Computed values

Q: What does rev-vdW-DF2 give for the reaction CCCHCO* → CHCC* + CO* on Rh(100) (remark: not checked against measurements)?
A: The reaction energy (each species adsorbed separately) is -0.37 eV.